First-principles data

The B_{Ga}-Liᵢ complex in wurtzite GaN (space group No. 186) (defect charge +1, Cs point symmetry) was studied in RPBE at r²SCAN's lattice, where its smallest bond length r(Li–N) at the defect centre equals 1.880 Å and its smallest bond length r(B–N) at the defect centre equals 1.583 Å.